DFT results

r2SCAN+rVV10 run on bilayer of boron phosphide on WSSe (S-W-Se from the bottom) with its upper layer shifted 5/12 of the cell's long diagonal from AbA Ac stacking, sites lettered from the bottom, anions in capitals, strained to a common lattice, AbA Ba is at 1/3 (remark: not checked against measurements) finished: E − E(AbA Ba) = 0.48 meV per unit cell, van der Waals gap (distance between facing atomic planes) = 3.649 Å, electrostatic potential offset between vacuum plateaus (top minus bottom) = 772.4 mV